Computed values

## beta-SiC, substitutional Zr impurity at the Si site, zero net charge
HSE06 (partly with r²SCAN force constants) + T-matrix results
remark: not checked against measurements; from a small supercell, whose images affect the defect strongly
phonon-scattering resonance frequency f_res: 4.6 THz